Computed values

HSE06+D3(BJ) predicts that SnZrS2Te2 (No. 156) has a V/N of 25 Å^3/atom.
PET-OMat-S+D3(BJ) (machine-learned potential) gives Co4Sb3AsS4 (No. 1) a V/N of 16 Å^3/atom.
PBEsol gives RhNaCs2Cl6 (No. 225) a V/N of 27 Å^3/atom.
r2SCAN predicts that SnPt3Sr2 (No. 166) has a V/N of 21 Å^3/atom.